When trigonal MgAl₂CGe (P3m1, trigonal) (+1.2% axial strain in the [0001] direction) is calculated with DFT (r2SCAN), the mean transverse strain ε_trans is -0.230 %.
When hexagonal HfWN₂ (P6̄m2, hexagonal) (+1.5% axial strain in the [11̄00] direction) is calculated with DFT (r2SCAN), the mean transverse strain ε_trans is -0.497 %.